Simulation summary

[r2SCAN+rVV10] fluorinated α-Al2O3(0001) with 10.2 F/nm², ligand transfer F* + AlCl(CH3)2 → CH3* + AlFCl(CH3), which hands CH3 to a top Al atom (originally bonded to 2 O and 2 F; already with 1 CH3 in place of as many F), simulation cell with a 1.37 nm² cross-section parallel to the surface (remark: the ligand ends on another atom; the starting surface has a lower form): C–Al interatomic distance in the final state for the intended bonding pair = 4.83 Å